We ran DFT (PBEsol) on Ga7P3Sb4 (R3m) and found that its volume is 25 Å³ per atom.
When monoclinic hafnium cobalt nickel silicide HfCoNi2Si4 (Pm) (uniaxially strained by +0.8% along [100]) is calculated with DFT (PBE), the volume is 14 Å³ per atom.
When orthorhombic intermetallic Mn2AuAl (Pmmm) is calculated with DFT-LDA, the density of states within about 0.2 eV of the Fermi level is 0.910 states/eV per atom, the mean Fermi velocity is 2.798 10⁵ m/s, the spin polarisation near the Fermi level is -34.54 % and the largest spin moment on one atom is 2.683 μB.
We ran PBE+D3 on orthorhombic Al2Ga3P2Sb3 (Imm2) and found that its energy of formation is -0.3 eV per atom.
When Ga3AlAs2Sb2 (R3m) (+2.25% biaxial strain in the (0001) plane) is calculated with MACE-MPA-0 (machine-learned potential), the volume is 28 Å³ per atom.
When hexagonal potassium sodium selenide K5NaSe3 (P-62m) is calculated with DFT (PBE), the volume is 38 Å³ per atom.
When trigonal magnesium arsenide (under biaxial strain of -1% in the (10-10) plane) is calculated with DFT (PBEsol) (remark: without LO-TO splitting), the top optical phonon is 288 cm⁻¹.
When tetragonal calcium iron tin oxide Ca2FeSnO6 (P4/mmm) is calculated with DFT (PBEsol), the theoretical band gap is 0.0 eV.
When monoclinic SnZrS2Se2 (Pm) is calculated with PBE+D3(BJ), the energy of formation is -0.9 eV per atom.
When hexagonal TiSiC2 (P6_3mc) is calculated with DFT (PBE) (remark: doubtful), the hole mass (harmonic mean over directions) is 0.709 m_e.
We ran r2SCAN meta-GGA on an isolated sheet of ZrSeTe (uniaxial ΔL/L_0 = +1% along the in-plane direction orthogonal to a shortest lattice vector) and found that its density of states within about 0.2 eV of the Fermi level is 0.178 states/eV per atom.
We ran DFT (PBEsol) on YAlSe3 (Pm-3m) (at 2.5 GPa) and found that its volume is 22 Å³ per atom.